Computed values

α-cristobalite SiO2(101) with 4.9 single silanols per nm², band of the symmetric C-H stretch of CH3 bonded to C (one mode per cell) at the reacting site after the step O-MoCl4* + AlEt3 → O-MoEtCl3* + AlEt2Cl (earlier: MoCl5 binds at O-H and loses Cl as HCl), 1.6 nm² cell by PBEsol (remark: not checked against measurements; another conformer than in r2SCAN+rVV10; the product may have lower forms) → integrated IR absorption intensity per cell, polarised along the surface normal 0.0 km/mol
Ru(0001) with a (2×2) O adlayer at quarter-monolayer coverage in hcp hollows, band of the C-C stretch of CH3 bonded to C (2 modes per cell) at the reacting site after the step ZnEt2 → ZnEt* + Et*, 1.0 nm² cell by rev-vdW-DF2 (remark: not checked against measurements; the product may have lower forms) → integrated IR absorption intensity per cell, polarised along the surface normal 0.9 km/mol
bare p(2x2) Si(100) slab with buckled Si–Si dimers, band of the bend of CH bonded to two C and Hf (mixed with the C-C stretch of CH bonded to two C and Hf; antisymmetric deformation of CH3 bonded to N; the highest in wavenumber of 6 such; 2 modes per cell) at the reacting site after the step HfCp(NMe2)3 → Hf(C5H5)(NMe2)2* + NMe2*, 1.2 nm² cell by rev-vdW-DF2 (remark: not checked against measurements; the product may have lower forms) → integrated IR absorption intensity per cell, polarised along the surface normal 1.6 km/mol
β-Si₃N₄(0001) surface terminated with 6.0 NH₂ and 6.0 NH per nm², band of the rock of NH2 bonded to Hf (one mode per cell) at the reacting site before the step N-HfCl(NH2)2* + NH3 → N-Hf(NH2)3* + HCl (earlier: HfCl4 binds at N-H and loses Cl as HCl, then NH3 replaces the grafted group's Cl with NH2, releasing HCl (twice)), 1.5 nm² cell by PBEsol (remark: not checked against measurements; less sure, as it couples to atoms that were held; rough, from few k-points) → integrated IR absorption intensity per cell, summed over both in-plane polarisations 280 km/mol
bare Mo(110), band of the antisymmetric stretch of H bonded to Mo and Si (mixed with the symmetric stretch of H bonded to Mo and Si; the lower in wavenumber of 2 such; one mode per cell) at the reacting site before the step SiH2Cl* → SiH2* + Cl* (earlier: SiH2Cl2 dissociates at its bond to Cl), 1.1 nm² cell by rev-vdW-DF2 (remark: not checked against measurements) → integrated IR absorption intensity per cell, polarised along the surface normal 1.6 km/mol
amorphous InGaZnO₄ with 6.9 OH/nm², band of the symmetric Si-Cl stretch of Cl bonded to Si (mixed with the Si-Si stretch of Si bonded to three Cl and Si; the highest in wavenumber of 3 such; one mode per cell) at the reacting site before the step O-Si(SiCl3)Cl2* + H2O → O-Si(SiCl3)Cl(OH)* + HCl (earlier: Si2Cl6 binds at O-H and loses Cl as HCl; SiCl3 = trichlorosilyl), 1.2 nm² cell by rev-vdW-DF2 (remark: not checked against measurements; one small patch, and a learned potential made the glass) → integrated IR absorption intensity per cell, polarised along the surface normal 3.7 km/mol
pristine Al(111), band of the antisymmetric N-C stretch of CH3 bonded to N (mixed with the rock of CH3 bonded to N; the higher in wavenumber of 2 such; one mode per cell) at the reacting site before the step SiMe3* → SiMe2* + Me* (earlier: SiMe3(NMe2) dissociates at its bond to NMe2), 1.1 nm² cell by rev-vdW-DF2 (remark: not checked against measurements) → integrated IR absorption intensity per cell, polarised along the surface normal 0.0 km/mol
Si₀.₅Ge₀.₅(100) bearing OH at the Si end and H at the Ge end of each dimer, zigzagging along the dimer row, band of the Ge-H stretch of GeH bonded to three Si (one mode per cell) at the reacting site before the step O-H* + MoO2Cl2 → O-MoO2Cl* + HCl, 1.2 nm² cell by rev-vdW-DF2 (remark: not checked against measurements; one random arrangement of the alloy) → integrated IR absorption intensity per cell, polarised along the surface normal 36 km/mol
hydroxylated α-Al₂O₃(0001) with a bridging OH density of 15.3 nm⁻², band of the Mo-Cl stretch of Cl bonded to Mo (the lower in wavenumber of 2 such; one mode per cell) at the reacting site after the step O-MoCl4* + H2O → O-MoCl3(OH)* + HCl (earlier: MoCl5 binds at O-H and loses Cl as HCl), 1.4 nm² cell by r²SCAN+rVV10 (remark: not checked against measurements; the product may have lower forms; less sure, as it couples to atoms that were held) → integrated IR absorption intensity per cell, polarised along the surface normal 1.2 km/mol